formula, space group, case, theory, density of states within about 0.4 eV of the Fermi level [states/eV per atom]
Mg-La-Al compound Mg2La3Al7, "R-3m, rhombohedral", "neutral La vacancy defect (Vac_La) (20-fold site), 48-atom cell", r2SCAN+SOC, 0.377